DFT results

interstitial H at the coincidence interface of Al3Sc(111) with N-terminated TiN(111) (one solute atom per 0.87 nm², matched at 1:4 surface cells, rotated by 0°, TiN strained by -3.4% and -3.4%) was studied in GGA-PBEsol (remark: the same calculation in r2SCAN missed its lab check; an idealized interface, with no sites tried inside the TiN; the conductor would break within itself first), where its Rice-Wang ΔW_sep per solute, solute retained on the cleaved Al₃Sc surface (< 0 embrittling) equals -0.36 eV.
one palladium atom on an unsupported 1T-SnS₂ monolayer with two sulfur vacancies, one on each side, at the closest possible distance was studied in HSE06+rVV10 on r²SCAN+rVV10 geometries (remark: the same calculation in r2SCAN+rVV10 missed its lab check), where its E_b at the lowest-energy site, relative to the free atom (positive = bound) equals 4.37 eV, its ΔE_TS for atom permeation, referenced to the gas-phase atom equals -2.75 eV, its lowest-energy-site energy with respect to an adatom on the pristine monolayer equals -1.32 eV and its saddle-point energy for permeation through the sheet, relative to an adatom on the pristine sheet equals 0.29 eV.